Computed values

| crystal | symmetry | method | calculated energy band gap [eV] |
|---|---|---|---|
| NbVCTe₂ | P3m1 | HSE06 | 0.00 |